Calculated properties

| Formula | Space group | Theory | ΔH_mix relative to CdIn₂O₄ (Fd3̄m) and CdAl₂O₄ (Fd3̄m) [meV atom⁻¹] |
|---|---|---|---|
| Cd2AlIn3O8 | R-3m | DFT (LDA) | 28.13 |